Li2VF6 [P42/mnm], Zn substituting for Li, 1 in 8 by r2SCAN meta-GGA → total spin moment per cell 5 Bohr magnetons, maximum site-projected spin moment 1.149 Bohr magnetons
K3CrH6 [Fm-3m], neutral Cr interstitial, 40-atom cell by EV93 → total spin moment per cell 18.02 Bohr magnetons, maximum site-projected spin moment 3.863 Bohr magnetons
thortveitite (scandium disilicate) [No. 12], Cu on the Si site (CuSi), 25% Cu doping by DFT-LDA (remark: doubtful: the moment doesn't fit the electron count, so bands are partly filled on this k-mesh) → total spin moment per cell 2.858 Bohr magnetons, maximum site-projected spin moment 0.991 Bohr magnetons
smirnite (Bi2TeO5), Al on the Te site (AlTe), 1/4 substitution by r2SCAN meta-GGA → total spin moment per cell 1 Bohr magnetons, maximum site-projected spin moment 0.227 Bohr magnetons
roquesite (copper indium sulfide), Ni on the In site (NiIn), 1/10 substitution by DFT (PBEsol) (remark: doubtful: the moment doesn't fit the electron count, so bands are partly filled on this k-mesh) → total spin moment per cell 2.184 Bohr magnetons, maximum site-projected spin moment 0.973 Bohr magnetons
Pb3SnSe2Te2 [No. 99], neutral vacancy on the Te sublattice (VTe) (next to 6 Pb), 32 atoms per supercell by HSE06 hybrid DFT (remark: doubtful) → total spin moment per cell 0.500 Bohr magnetons, maximum site-projected spin moment 0.109 Bohr magnetons
hexagonal close-packed nickel, substitutional Sn impurity (SnNi), 1/36 substitution by DFT (PBEsol) (remark: doubtful) → total spin moment per cell 20.05 Bohr magnetons
BaIn2S2Se2 [No. 66], P on the S site (PS), 1/8 substitution by DFT (PBEsol) → total spin moment per cell 1 Bohr magnetons, maximum site-projected spin moment 0.457 Bohr magnetons